Simulation summary

8-formula-unit BaZrO3 perovskite supercell with 1 Zn substituted for Ba, zero-stress geometry, space group P1, pseudocubic axes labelled so that a ≤ b ≤ c; DFT-PBEsol (remark: not checked against measurements; the cell is polar, so this may be a frozen ferroelectric's response; includes local shifts around the defects); polarization estimated from nominal ionic charges 16.5 μC cm⁻²